Calculated properties

Formula  Symmetry  System  Functional  Remark  Result
Sr4Pd5Zn3  #187  compare: mixture  RPBE against the same mixture relaxed again  -  energy above the competing-phase mixture (RPBE) 42 meV/atom
thorium brannerite (ThTi2O6)  -  -  r2SCAN+U  -  magnetization M 0.00 Bohr magnetons per atom
FeW7S16  #8  NSP calculation  HSE06+D3  -  calculated density 7.73 g/cm³
Ag16Mg8ScGa7F56  #12  -  HSE  -  calculated energy gap including spin-orbit interaction 3.77 eV
MgAu2  Cmcm  -  r²SCAN  -  shear modulus 30 GPa; elastic modulus 81 GPa
Al5C3N  P63/mmc  (21-30) surface  r²SCAN  -  γ_surf 1.94 J/m²
Pr2Ru3Ge5  #72  -  r²SCAN  -  calculated density 8.58 g/cm³; formation energy ΔE_cp relative to the most competing phases -7 meV/atom; density of states at the Fermi level 0.16 per eV per atom
monoclinic samarium niobate  -  -  HSE  4f moments left out  magnetization M 0.00 Bohr magnetons per atom